Calculated properties

1. half-Heusler MgCuBi (F-43m), (110) surface: r2SCAN surface energy 0.7 J/m2
2. Zn2GeS4 (I-42m, no. 121), (100) facet: r2SCAN surface energy 0.5 J/m2
3. BaCo5P3 (Cmcm, no. 63), (001) facet: r2SCAN surface energy 1.3 J/m2
4. potassium trichlorostannate (Pm-3m, no. 221), (221) facet: r2SCAN+rVV10 (remark: perhaps lowered by a distortion) surface energy 0.0 J/m2
5. Zn2VO4 (P4_122, no. 91), (102) facet: r2SCAN (remark: may be polar) surface energy 1.1 J/m2
6. Ti3SnO8 (P2, no. 3), (10-1) facet: r2SCAN+U+rVV10 surface energy 1.9 J/m2
7. C15 TaV2 (Fd-3m), (331) surface: r2SCAN surface energy 3.0 J/m2
8. L10 CuAu (P4/mmm), (100) surface: r2SCAN surface energy 1.3 J/m2